First-principles data

formula; symmetry; case; theory; remark; result
rhombohedral CaBiO3; R-3, No. 148; -; r²SCAN; -; ΔHf -2.0 eV/atom
monoclinic Y6AsSb5; C2/m, No. 12; -; mTASK; -; average DOS within approximately ±0.4 eV of the Fermi level 0.057 states/eV per atom
Pd2NiF8; C2/m; (100) surface, 4.5 Å film; SOGGA; not the ground state; "average DOS within approximately ±0.2 eV of the Fermi level 0.909 states/eV per atom; spin polarization near the Fermi level -37.29 %; max. atomic spin moment ms 0.914 μ_B"
monoclinic ordered Cd0.5Zn0.5Se; C2, No. 5; Cl_Se (next to 1 Cd and 3 Zn), substituted fraction x = 1/18; PBEsol; -; energy of substitution 0.7 eV